Calculated properties

| compound | space group | system | functional | remark | result |
|---|---|---|---|---|---|
| Mo/o-Hf<sub>0.5</sub>Zr<sub>0.5</sub>O<sub>2</sub>/Mo stack in short circuit ((001)-oriented Pca2_1 film, (110)-oriented metal) | - | 8-cation-plane ordered-alloy film, bcc Mo electrodes strained to the film's in-plane lattice, abrupt monodomain model, P referenced to cubic fluorite, top electrode's interfacial plane replaced by Ti | PBEsol on r2SCAN+rVV10 geometries | not checked against measurements; a band edge is near the Fermi level in r2SCAN+rVV10, so carriers may spill into the film; electrons in the film probably pin an interface's barrier | shift in the average of the top and bottom electron barriers on switching the polarization from down to up -0.39 eV |
| α-cristobalite SiO<sub>2</sub>(101) slab with 4.9 single Si–OH groups per square nanometer of surface | - | reaction O-SiMe2Cl* + NH3 → O-SiMe2(NH2)* + HCl (co-reactant's ligand exchange; following O-H* + SiMe2Cl2 → O-SiMe2Cl* + HCl; the grafted Si is bonded to one O of the surface), 1.63 nm² supercell | transition-state theory on HSE06-D3(BJ)//r2SCAN+rVV10 with a ωB97M-V cluster correction | r2SCAN+rVV10 missed its lab check on barriers; a higher saddle may lie on the way; the products lie above the transition state | base-10 logarithm of the forward reaction rate constant (s⁻¹) from the adsorbed complex at 300 °C 3.5; base-10 logarithm of the forward reaction rate constant (s⁻¹) from the adsorbed complex at 400 °C 4.7 |
| Hf1 O2 | No. 29 | In<sub>Hf</sub> center, spin-polarized, total moment 2 μB at charge state +1 and 1 μB at charge state 0 | DFT-r2SCAN | the same atoms are lower as another defect; one charge would lose its carrier to a band | mass-weighted atomic displacement between the relaxed +1 and 0 charge states 2.62 amu^½ Å; largest atom displacement on changing charge state, +1/0 0.13 Å |
| amorphous Ga-Zn oxide (Ga:Zn = 1:5) | - | Zn atom (bonded to 4 O; 3.09 Å from the defect) at interstitial H (charge -1; as H on metal; nearest metals Zn at 1.6 Å, Zn at 1.7 Å, Zn at 3.1 Å, Zn at 3.5 Å and Ga at 3.5 Å) | DFT-r2SCAN | not checked against measurements; a learned potential made the glass; usually not the lowest form at this charge; includes a lasting rearrangement of the glass; without the cell's charged background, about 0.2 eV higher per unit of positive charge; with the core hole its sign may differ | Zn 1s XPS binding energy shift (initial-state approximation) referenced to the mean of all Zn sites in the defect-free film -0.30 eV; Zn 1s BE shift (initial state only, same atom, defective minus pristine) -0.20 eV |
| reaction Ru(CH2CHCHCH2)(PhEt)* → Ru(CH2CHCHCH)(PhEt)* + H* on Ru(0001) precovered with 3.8 NH per nm² | - | 1.59 nm² cell, PhEt: ethylbenzene | harmonic transition-state theory on rev-vdW-DF2 | this method missed its lab check on clean surfaces' barriers; a bond is so stretched that an adsorbate may be little more than its pieces; may be too fast, as any rise to the separated fragments isn't counted | log10 of the rate constant of the forward reaction in s⁻¹ at 200 °C 7.8; log10 of the rate constant of the forward reaction in s⁻¹ at 300 °C 8.6; log10 of the rate constant of the forward reaction in s⁻¹ at 400 °C 9.2 |
| Ru1 Si1 | No. 221 | vacancy-mediated migration of Os, Os_Si + V_Si start, lowest-energy pair with Os on the Ru site, rich limits from the elemental phases or spontaneous vacancy formation, competing phases ignored | PBEsol on r2SCAN geometries | the same calculation in r2SCAN missed its lab check; may not be converged with the cell's size; diffusion in real samples may be far faster | Q with thermal equilibrium vacancies (Ru-rich limit) 1.35 eV; Q with thermal equilibrium vacancies (Si-rich limit) 2.27 eV |
| wurtzite AlN | - | nearest-neighbor Hf<sub>Al</sub>–Ti<sub>Al</sub> pair, +1 charge state, S = 1/2, symmetry close to Cs | DFT-HSE06 | - | integrated spin density summed over all Al sites 0.05 electrons; integrated spin density summed over all Hf sites 0.03 electrons; integrated spin density summed over all N sites 0.10 electrons; integrated spin density summed over all Ti sites 0.82 electrons |
| In-Ga-Zn oxide (amorphous, 4:1:1 metal atomic ratio) | - | O atom (bonded to 4 In; 3.96 Å from the defect) at interstitial H (charge -1; as a hydroxyl; nearest metals Zn at 2.4 Å, In at 2.5 Å, Zn at 2.7 Å, In at 2.8 Å and In at 3.0 Å) | HSE06 on r2SCAN geometries | such values missed their lab check; a learned potential made the glass; it may ionize in a larger cell; metals trap two of the electrons, and in HSE06 such forms are almost never as stable as charge +1 | ¹⁷O C_Q -3.01 MHz |
| SiO<sub>2</sub> on (001)-oriented Si<sub>0.5</sub>Ge<sub>0.5</sub> strained to match the silicon lattice | - | Si atom (bonded to 3 O at 1.64 to 1.66 Å and 1 Si at 2.51 Å; 1.3 Å from the defect's centre; 3.7 Å into the amorphous SiO2 from the interface) at an O vacancy (charge 0; 4.5 Å into the amorphous SiO2 from the interface) in a stack | r2SCAN ΔSCF on HSE06 geometries | atoms' shifts narrowly missed their lab check; one small model of the interface; the alloy is an ordered stand-in; a final state kept from drawing electrons into an empty level; the frozen core made Si's shifts 12% too large in test molecules; includes this model's interface dipole | shift in the silicon 2p core-electron binding energy from its mean inside the pristine Si<sub>0.5</sub>Ge<sub>0.5</sub> 3.99 eV |
| In-Ga-Zn oxide (amorphous, 1:4:1 metal atomic ratio) | - | O atom (bonded to 3 Ga; 3.95 Å from the defect) at an O vacancy (charge +2; the missing O was bonded to 1 Ga and 2 Zn; nearest metals Ga at 2.2 Å, Zn at 2.4 Å, Zn at 2.6 Å, Ga at 3.2 Å and Ga at 3.5 Å) | DFT-r2SCAN | such values missed their lab check; a learned potential made the glass; includes a lasting rearrangement of the glass | ¹⁷O C_Q 5.72 MHz; asymmetry η<sub>Q</sub> of the quadrupole coupling tensor 0.15 |
| bare Co(0001) surface | - | Cl atom (in AlCl2; bonded to Al, and to 3 Co of the surface) of the adsorbed product of the step AlCl3 → AlCl2* + Cl*, areal coverage of 1.19 per square nanometer | r2SCAN ΔSCF on r2SCAN+rVV10 geometries | not checked against measurements; the product may have lower forms | Cl 2p3/2 binding energy shift relative to Cl bonded to Al in gas-phase AlCl<sub>3</sub> (work function of the adsorbate-free surface added) -2.32 eV; Cl 2p3/2 BE shift, initial-state part (adsorbate-free surface WF added, reference: Cl bonded to Al in gas-phase AlCl<sub>3</sub>) 1.01 eV; electronic relaxation part of the work-function-corrected chlorine 2p3/2 XPS shift vs. Cl attached to Al in AlCl<sub>3</sub> vapour (Φ of the adsorbate-free surface added) -3.33 eV |
| TaN | P-6m2 | Ir migration by the vacancy mechanism, on Ta's site, paired with a vacancy of Ta, rich limits set by the pure elements or spontaneous vacancies, ignoring other compounds | DFT-r2SCAN | this method missed its lab check; may not be converged with the cell's size; diffusion in real samples may be far faster | Q with thermal equilibrium vacancies (Ta-rich limit) 5.71 eV; Q with thermal equilibrium vacancies (N-rich limit) 3.05 eV |
| a-In-Zn-O (cation ratio In:Zn = 1:5) | - | Zn atom (bonded to 4 O; 3.71 Å from the defect) at interstitial H (charge -1; as H on metal; nearest metals Zn at 1.7 Å, Zn at 1.7 Å, Zn at 1.7 Å, Zn at 3.3 Å and Zn at 3.4 Å) | DFT-r2SCAN | such values missed their lab check; a learned potential made the glass; usually not the lowest form at this charge | ⁶⁷Zn C_Q -15.9 MHz; asymmetry η<sub>Q</sub> of the quadrupole coupling tensor 0.30 |
| wurtzite GaN | - | nearest-neighbor Si<sub>Ga</sub>–F<sub>i</sub> pair, charge 0, Cs symmetry, local vibrational mode: the 8th highest of 10 found about its light atoms, in a phonon gap | DFT-r2SCAN | its lab check passed, but had no case like this; further local modes may be missing | ²⁸Si→³⁰Si isotope shift of the harmonic frequency for the defect's Si atom -4.6 1/cm |
| bixbyite In2O3 | Ia-3 | Ir on In's site, on the In site with 6 O neighbours at a mean 2.18 Å, net spin 3 μB at charge +3 and 2 μB at charge +2 | DD-r2SCAN | the host also self-traps holes; such barriers missed their lab check, and real ones can be far lower | classical barrier for hole capture at charge state +2 (configuration-coordinate diagram) 0.00 eV; Marcus barrier for hole capture in charge state +2 0.00 eV |
| CF<sub>4</sub> on clean β-Si<sub>3</sub>N<sub>4</sub>(0001) | - | intact molecule, surface coverage 0.67 nm^-2 | r2SCAN+rVV10 | the surface is metastable, as it has a lower form; at best metastable, as a reacted form is lower in r2SCAN+rVV10 | shortest F-Si bond length between adsorbate and surface 1.96 Å; largest C-F bond length change, adsorbed minus free molecule 0.109 Å |
| wurtzite BeO | - | Ag<sub>i</sub> center | DD-RSH-CAM | a lower state may be missing; the guest may have taken a host atom's site; the carriers may be the host's own; this method missed its lab check on levels | 0–0 transition energy for hole capture starting from charge state 0 7.95 eV; d<sub>FC</sub> (hole capture, initial charge state 0) 1.35 eV; E<sub>em</sub> (radiative h⁺ capture, initial charge 0) 6.60 eV; full width at half maximum of the emission band at room temperature for hole capture at charge 0 0.90 eV |
| Au on Cu's site in amorphous Cu50Zr50 | - | mean over sites | RPBE on r2SCAN geometries | not checked against measurements; a learned potential made the glass; sites were chosen for an easy hop of the host's atom | binding energy to a neighboring Cu vacancy (positive = attractive) 0.19 eV |
| ordered Hf<sub>0.5</sub>Zr<sub>0.5</sub>O<sub>2</sub> | No. 7 | nearest-neighbor La<sub>Zr</sub>–Sr<sub>Hf</sub> pair, polar orthorhombic phase, Hf and Zr in alternate (001) planes, charge 0, spin 1/2, about C1 symmetry, nucleus: Hf with 7 O at 2.06 to 2.23 Å, 3.19 Å from the atom with the most spin | DFT-HSE06 | the defect's images may have set the spin's place | ∫(ρ↑ − ρ↓) dV over the atom's Voronoi cell -0.006 electrons; atomic d spin population ρ<sub>d</sub> (PAW sphere) -0.007 electrons |
| Ti2CN | I41/amd | La migration by the vacancy mechanism, an ordered alloy, on Ti's site, paired with a vacancy of Ti | PBEsol on r2SCAN geometries | the same calculation in r2SCAN missed its lab check; diffusion in real samples may be far faster | equilibrium-vacancy diffusion activation energy with μ_Ti set to bulk Ti 9.92 eV |
| Si<sub>2</sub>H<sub>6</sub> adsorbed on Rh(111) already carrying 11.9 F adatoms per square nanometre | - | surface cell area 1.01 nm² | rev-vdW-DF2 | an adsorbed state may be short-lived; it may split as it lands | adsorbate net charge from Bader charge analysis 0.79 e; ΔΦ<sub>ads</sub> -1.28 eV; highest adsorbate normal-mode frequency (harmonic approximation) 2222 1/cm |
| O vacancy whose neighbors include 2 N in place of 2 O, near the interface of a-Al<sub>2</sub>O<sub>3</sub> on a-SiO<sub>2</sub> | - | 1.2 Å deep in a-Al<sub>2</sub>O<sub>3</sub>, measured from interface 1 | DFT-HSE06 | one site in one model; this method missed its lab check | Fermi-contact term A<sub>iso</sub> for N-14, atom of highest spin density, q = +1 32.6 MHz |
| N2H4 adsorbed on bare Cu(100) | - | coverage 0.99 per nm², intact | vdW-DF2 | the same calculation in r2SCAN+rVV10 missed its lab check | E<sub>ads</sub> (negative for stable adsorption) -0.69 eV |
| the aqueous cleavage of the Si-O bond of Si(OH)3-OSi(OH)3 (a cluster model of SiO2) by H3PO4 | - | 4 further explicit waters, etchant at 1 mol/L, associative path | LC-ωPBE-D3(BJ)/SMD//B3LYP-D4 | this method missed its lab check | overall free-energy barrier ΔG‡ (25 °C, largest climb from the reactants or any earlier minimum) 68.2 kJ/mol; log10 of the pseudo-first-order Eyring rate constant per bond in s⁻¹ at 25 °C and 1 mol/L etchant 0.8 |